compound & space group & functional & remark & E_mix (ref. Ir2S3 and Ir2Te3, both Pbcn) [meV atom⁻¹] \\
\hline
ordered Ir2Te1.25S1.75 & P1 & optB88-vdW & doubtful: it includes the strain energy of another functional's geometry & 164.7 \\